{"formula": "(0001)-oriented β-Si3N4 with 6.0 NH2 and 6.0 NH surface species per nm²", "case": "band of the antisymmetric Si-N stretch of NH2 bonded to two Si (one mode per cell) at the reacting site before the step N-MoCl4* + NH3 → N-MoCl3(NH2)* + HCl (earlier: MoCl5 binds at N-H and loses Cl as HCl; one surface proton had also moved), cell area 1.5 nm²", "xc": "DFT-PBEsol", "remark": "such values missed their lab check in r2SCAN+rVV10; less sure, as it couples to atoms that were held", "vibrational frequency in the harmonic approximation [cm⁻¹]": 716}
{"formula": "silylated α-cristobalite SiO2(101) (OSiMe3 coverage 2.4 nm⁻², OH coverage 2.4 nm⁻²)", "case": "band of the Si-O stretch of OH bonded to Si (one mode per cell) at the reacting site after the step O-H* + HfCl4 → O-HfCl3* + HCl, cell area 1.6 nm²", "xc": "rev-vdW-DF2", "remark": "such values missed their lab check in r2SCAN+rVV10; one of several forms of this termination; the product may have lower forms", "vibrational frequency in the harmonic approximation [cm⁻¹]": 933}
{"formula": "Ge(100)-p(2×2) (clean, buckled dimers)", "case": "band of the rock of CH3 bonded to N (the 2nd highest in wavenumber of 4 such; one mode per cell) at the reacting site after the step SiMe3(NMe2) → SiMe3* + NMe2*, cell area 1.3 nm²", "xc": "r2SCAN+rVV10", "remark": "the product may have lower forms", "vibrational frequency in the harmonic approximation [cm⁻¹]": 1145, "harmonic frequency ω of the deuterated analog (D for H) [cm⁻¹]": 920}
{"formula": "bare Mo(110) surface", "case": "band of the antisymmetric Mo-C stretch of C bonded to Co, three Mo and O (mixed with the Co-C stretch of C bonded to Co, three Mo and O; the lower in wavenumber of 2 such; one mode per cell) at the reacting site after the step CoCp(CO)2 → Co(C5H5)(CO)* + CO*, cell area 1.1 nm²", "xc": "rev-vdW-DF2", "remark": "such values missed their lab check in r2SCAN+rVV10; the product may have lower forms", "vibrational frequency in the harmonic approximation [cm⁻¹]": 300}
{"formula": "zinc-blende SiGe", "case": "(P_{Ge}–V_{Si}) defect complex, an ordered alloy, charge -1, C3v symmetry, local vibrational mode: the only one, 2-fold degenerate", "xc": "RPBE at r2SCAN's lattice", "remark": "the ground state's spin is unsure; another spin is lower in r2SCAN", "vibrational wavenumber in the harmonic approximation using a cell with 64 sites and a single k point [cm⁻¹]": 428}
{"formula": "amorphous InGaZnO4 with 6.9 OH per nm²", "case": "gain peak (mostly the antisymmetric C-H stretch of CH3 bonded to C) in the infrared difference spectrum (after less before, reacting groups only, field normal to the surface, 20 cm-1 line width) of the step O-H* + Si(OEt)4 → O-Si(OEt)3* + EtOH, 1.2 nm² cell", "xc": "r2SCAN+rVV10", "remark": "such values missed their lab check in r2SCAN+rVV10; one small patch, and a learned potential made the glass; the product may have lower forms", "vibrational frequency in the harmonic approximation [cm⁻¹]": 3095}
{"formula": "alpha-Al2O3", "case": "(C_{O}–Zn_{Al}) defect complex, charge +2, C1 symmetry, local vibrational mode: the highest of 2", "xc": "HSE06 at r2SCAN's lattice", "remark": "its lab check passed, but had no case like this", "vibrational frequency in the harmonic approximation [cm⁻¹]": 1086}
{"formula": "alpha-quartz GeO2", "sg": "P3121", "case": "Hf on Ge's site next to P on Ge's site, charge +1, C1 symmetry, local vibrational mode: the highest of 9, mainly a stretch of O-P", "xc": "DFT (r2SCAN)", "remark": "its lab check passed, but had no case like this", "vibrational frequency in the harmonic approximation [cm⁻¹]": 1124, "harmonic LVM frequency with one ¹⁶O located 1.52 Å from the defect P replaced by ¹⁸O [cm⁻¹]": 1106}
{"formula": "C-type Sc2O3", "case": "(N_{O}–V_{Sc}) defect complex, charge -3, C1 symmetry, local vibrational mode: the only one found about its light atoms, mainly a stretch of Sc-N", "xc": "HSE06 at r2SCAN's lattice", "remark": "its lab check passed, but had no case like this; the defect has a further local mode, which wasn't calculated; may lie within the host's longitudinal optical band", "vibrational frequency in the harmonic approximation [cm⁻¹]": 726}
{"formula": "zinc-blende GaAs", "sg": "F-43m", "case": "C on As's site next to interstitial Li, charge 0, C3v symmetry, local vibrational mode: the 3rd highest of 4, 2-fold degenerate", "xc": "HSE06 at r2SCAN's lattice", "vibrational wavenumber in the harmonic approximation using a cell with 64 sites and a single k point [cm⁻¹]": 421}
{"formula": "wurtzite GaN", "sg": "P63mc", "case": "B on Ga's site next to a vacancy of Ga, charge -2, C1 symmetry, local vibrational mode: the 3rd highest of 5 found about its light atoms, in a phonon gap", "xc": "DFT (r2SCAN)", "remark": "its lab check passed, but had no case like this; the defect has a further local mode, which wasn't calculated", "vibrational frequency in the harmonic approximation [cm⁻¹]": 450, "harmonic LVM frequency for ¹⁰B instead of ¹¹B at the defect B site [cm⁻¹]": 454}
{"formula": "Ru(0001) surface with a (2×2) overlayer of O in hcp hollows at 0.25 ML coverage", "case": "band of the Zn-C stretch of CH2 bonded to C and Zn (one mode per cell) at the reacting site after the step ZnEt2 → ZnEt* + Et*, cell area 1.0 nm²", "xc": "r2SCAN+rVV10", "remark": "such values missed their lab check in r2SCAN+rVV10; the product may have lower forms", "vibrational frequency in the harmonic approximation [cm⁻¹]": 532, "harmonic frequency ω of the deuterated analog (D for H) [cm⁻¹]": 486}
{"formula": "4H-SiC", "case": "(N_{C}–N_{i}) defect complex, 4H polytype, charge +1, Cs symmetry, local vibrational mode: the 3rd highest of 5, mostly of atoms other than the defect's N and N", "xc": "RPBE at r2SCAN's lattice", "vibrational frequency in the harmonic approximation [cm⁻¹]": 1018}
{"formula": "otherwise H-saturated Si(110) surface", "case": "band of the symmetric C-H stretch of CH3 bonded to Ge (one mode per cell) at the reacting site before the step CH3* + H* → CH4(g) (at two bonded surface atoms (Ge-CH3 and Ge-H)), cell area 1.3 nm²", "xc": "DFT-PBEsol", "vibrational frequency in the harmonic approximation [cm⁻¹]": 2965}
{"formula": "monoclinic ZrO2", "sg": "P21/c", "case": "C on O's site next to La on Zr's site, charge 0, at a 4-fold site of O, C1 symmetry, local vibrational mode: the 2nd highest of 2, an asymmetric Zr-C-Zr stretch", "xc": "RPBE at r2SCAN's lattice", "remark": "its lab check passed, but had no case like this; may lie within the host's longitudinal optical band", "vibrational frequency in the harmonic approximation [cm⁻¹]": 802}
{"formula": "rutile SnO2", "sg": "P42/mnm", "case": "N on O's site next to interstitial H, charge 0, Cs symmetry, local vibrational mode: the 2nd highest of 4, a bend or wag of H across its bond to N", "xc": "RPBE at r2SCAN's lattice", "vibrational frequency in the harmonic approximation [cm⁻¹]": 1196}
{"formula": "hydroxylated (-111) surface of monoclinic HfO2 with 2.3 terminal OH/nm² and 2.3 bridging OH/nm²", "case": "band of the antisymmetric Hf-O stretch of O bonded to two Hf (one mode per cell) at the reacting site after the step O-H* + Hf(OMe)4 → O-Hf(OMe)3* + MeOH, cell area 1.3 nm²", "xc": "r2SCAN+rVV10", "remark": "such values missed their lab check in r2SCAN+rVV10; the product may have lower forms", "vibrational frequency in the harmonic approximation [cm⁻¹]": 700}
{"formula": "bare Ir(111) surface", "case": "loss peak (mostly the umbrella of CH3 bonded to N) in the infrared difference spectrum (after less before, reacting groups only, field normal to the surface, 20 cm-1 line width) of the step NMe2* + H* → HNMe2 (earlier: HNMe2 dissociates at a bond to H), cell area 1.0 nm²", "xc": "r2SCAN+rVV10", "remark": "such values missed their lab check in r2SCAN+rVV10; the product may have lower forms", "vibrational frequency in the harmonic approximation [cm⁻¹]": 1440}
{"formula": "hydroxylated h-La2O3(0001) (10.0 OH nm⁻²)", "case": "band of the bend of OH bonded to three La (mixed with the bend of OH bonded to Hf and two La; the 2nd highest in wavenumber of 4 such; 2 modes per cell) at the reacting site before the step O-H* + O-HfCl3* → (O)2HfCl2* + HCl (earlier: HfCl4 binds at O-H and loses Cl as HCl), cell area 1.2 nm²", "xc": "r2SCAN+rVV10", "remark": "such values missed their lab check in r2SCAN+rVV10; one of several forms of this termination", "intensity-weighted centroid of the harmonic frequencies [cm⁻¹]": 619, "harmonic frequency ω of the deuterated analog (D for H) [cm⁻¹]": 456}
{"formula": "HfZrO4", "sg": "Pc", "case": "Ga on Hf's site next to Si on Hf's site, polar orthorhombic phase, Hf and Zr in alternate (001) planes, charge -1, C1 symmetry, local vibrational mode: the 2nd highest of 3, mainly a stretch of O-Si", "xc": "DFT (r2SCAN)", "remark": "its lab check passed, but had no case like this", "vibrational frequency in the harmonic approximation [cm⁻¹]": 881, "wavenumber ν̃ in the harmonic approximation (Si-30 replacing Si-28 on the defect's Si site) [cm⁻¹]": 876, "harmonic LVM frequency with one ¹⁶O located 1.66 Å from the defect Si replaced by ¹⁸O [cm⁻¹]": 854}
{"formula": "cubic Cu2O", "sg": "Pn-3m, cubic", "case": "(Na_{Cu}–H_{i}) defect complex, charge +1, C1 symmetry, local vibrational mode: the 2nd highest of 6, a bend or wag of H across its bond to O", "xc": "DFT (r2SCAN)", "remark": "the structure may be metastable in r2SCAN", "vibrational frequency in the harmonic approximation [cm⁻¹]": 846}
{"formula": "AlN(10-10) surface with each top-layer Al capped by one OH and each top-layer N by one H", "case": "band of the C-H stretch of CH3 bonded to N (the 3rd highest in wavenumber of 3 such; one mode per cell) at the reacting site after the step O-H* + Hf(NMe2)4 → O-Hf(NMe2)3* + HNMe2, cell area 0.9 nm²", "xc": "r2SCAN+rVV10", "remark": "noisy force constants; the product may have lower forms", "vibrational frequency in the harmonic approximation [cm⁻¹]": 2896, "fundamental frequency in the Morse oscillator model [cm⁻¹]": 2766, "harmonic frequency ω of the deuterated analog (D for H) [cm⁻¹]": 2086}
{"formula": "bare Rh(111) surface", "case": "band of the Mo-F stretch of F bonded to Mo and Rh (the higher in wavenumber of 2 such; one mode per cell) at the reacting site after the step MoF6 → MoF5* + F*, cell area 1.0 nm²", "xc": "DFT-PBEsol", "remark": "such values missed their lab check in r2SCAN+rVV10; the product may have lower forms", "vibrational frequency in the harmonic approximation [cm⁻¹]": 541}
{"formula": "2H-WSe2", "case": "(Cl_{Se}–H_{i}) defect complex, 2H polytype, at the measured lattice, charge 0, Cs symmetry, local vibrational mode: the 2nd highest of 3, a bend or wag of H across its bonds to W and Cl", "xc": "RPBE", "vibrational frequency in the harmonic approximation [cm⁻¹]": 727}
{"formula": "cubic Y2O3", "case": "(Ge_{Y}–Si_{Y}) defect complex, charge 0, C1 symmetry, local vibrational mode: the highest of 4, mainly a stretch of O-Si", "xc": "DFT (r2SCAN)", "remark": "its lab check passed, but had no case like this", "vibrational frequency in the harmonic approximation [cm⁻¹]": 852, "wavenumber ν̃ in the harmonic approximation (Si-30 replacing Si-28 on the defect's Si site) [cm⁻¹]": 840, "harmonic LVM frequency with one ¹⁶O located 1.65 Å from the defect Si replaced by ¹⁸O [cm⁻¹]": 830}